Simulation summary

NiAs-type CoSb (space group P63/mmc) / DFT-PBEsol / lowest principal resistivity ρ_min at 300 K (phonon scattering only): 8.73 μΩ cm / electrical resistivity anisotropy ratio (max/min): 1.92 / phonon-limited electrical resistivity at 77 K from the Ziman formula: 1.68 μΩ cm / phonon-limited temperature coefficient of resistivity α (300 K): 0.36 % per K / Drude relaxation time at 300 K: 15.6 fs / unscreened plasma energy ħω_p calculated with the PBEsol functional: 5.50 eV
copper(I) dicyanamide (space group #63) / r2SCAN+rVV10 / formation energy per atom: 0.32 eV atom⁻¹
α-tungsten silicide / DFT (r2SCAN) / room-temperature resistivity: 10.3 μΩ cm [measured: resistivity 70 μΩ cm]
Ba2Au3Ge5 (space group #72) / a learned potential, at 300 K with vibrations, on a structure that the potential relaxed and DFT didn't / finite-temperature volume V at 300 K (MLIP, vibrations included): 22.33 A^3/atom